Task: estimate the rev-vdW-DF2 result for HCOOH* → COOH* + H* on Ir(111) precovered with 3.9 CO/nm² (1.03 nm² surface supercell) (remark: this method missed its lab check on clean surfaces' barriers; any barrier to entering the layer is left out).
Answer: transition-state energy referenced to the vapour-phase reactant 0.10 eV

Q: What does RPBE//rev-vdW-DF2 give for CH3CH(CH3)OH* → CH3CH(CH2)OH* + H* on Mo(110) precovered with 2.9 (CH3)3CN/nm² (1.75 nm² surface supercell)?
A: The transition-state energy referenced to the vapour-phase reactant is 2.07 eV.

Task: estimate the RPBE//rev-vdW-DF2 result for CH3CH(CH3)OH(ads) → CH3CH(CH2)OH(ads) + H(ads) on Ru(0001) with 1.3 nm⁻² of preadsorbed 2,4-dimethylpentadienyl (1.59 nm² cell, dmpd: 2,4-dimethylpentadienyl) (remark: any barrier to entering the layer is left out).
Answer: transition-state energy referenced to the vapour-phase reactant 1.26 eV

Q: What does rev-vdW-DF2 give for the reaction AlCl3* → AlCl2* + Cl* on Al-terminated RuAl(100) precovered with 2.5 Me-amd per nm² (1.61 nm² cell, Me-amd: N,N'-dimethylacetamidinate) (remark: this method missed its lab check on clean surfaces' barriers; the barrier may be too high, as the path starts above the reactants' lowest state; the saddle has no imaginary mode on a rigid slab)?
A: The transition-state energy referenced to the vapour-phase reactant is -1.89 eV.

Q: What does rev-vdW-DF2 give for the reaction Si3H8* → SiH3SiHSiH3* + H* on Ni/Si-terminated NiSi(111) precovered with 1.3 iPr-amd per nm² (1.54 nm² cell, iPr-amd: N,N'-diisopropylacetamidinate) (remark: this method missed its lab check on clean surfaces' barriers; a lower path, on which other bonds change too, may exist)?
A: The transition-state energy referenced to the vapour-phase reactant is -0.06 eV.

Task: estimate the r²SCAN+rVV10//rev-vdW-DF2 result for (CH3)2NNH2* → CH3N(CH2)NH2* + H* on Rh(111) already carrying 9.9 × 10¹⁴ F adatoms/cm² (1.01 nm² surface supercell) (remark: the same calculation in rev-vdW-DF2 missed its lab check on clean surfaces' barriers; any barrier to entering the layer is left out; the slab's lower magnetic state isn't used).
Answer: transition-state energy referenced to the vapour-phase reactant -2.80 eV

Q: What does r²SCAN+rVV10//rev-vdW-DF2 give for H transfer from adsorbed Si3H8 to the Mo/Si-terminated tetragonal MoSi2(110) surface to give SiH3SiHSiH3* and H* (remark: the same calculation in rev-vdW-DF2 missed its lab check; it probably has a faster way to split)?
A: The transition-state energy referenced to the vapour-phase reactant is -3.19 eV.

Q: What does rev-vdW-DF2 give for the decomposition of AlI3* to AlI2* + I* over Al/Ni-terminated NiAl(110) in the presence of coadsorbed PF3 (3.2 nm⁻²) (0.94 nm² surface supercell) (remark: this method missed its lab check on clean surfaces' barriers; the saddle has no imaginary mode on a rigid slab; the layer rearranges into a higher form than its reference, and a lower one may exist; any barrier to entering the layer is left out; an earlier saddle may be higher)?
A: The transition-state energy referenced to the vapour-phase reactant is -1.30 eV.

Q: What does RPBE//rev-vdW-DF2 give for Si2Cl6* → SiCl2SiCl3* + Cl* on the Si/Ti-terminated C54-TiSi2(131) surface (lattice parameters a < b < c) (remark: the saddle is mainly another motion than the bond's breaking)?
A: The transition-state energy referenced to the vapour-phase reactant is 0.49 eV.